First-principles data

- B2 FeRh: DFT (r2SCAN) E_f -0.23 eV atom⁻¹
- CuZn₂AlS₄ [I4̄2m]: r2SCANh E_f -1.02 eV atom⁻¹
- HoPt [Pnma]: DFT (r2SCAN) E_f -1.43 eV atom⁻¹ [measured: formation enthalpy -243.5 kJ/mol (298 K, high temperature calorimetry)]
- aragonite-type SrCO₃: HSE06+D3 E_f -2.44 eV atom⁻¹ [measured: formation enthalpy -1218 kJ/mol (strontianite, 298 K)]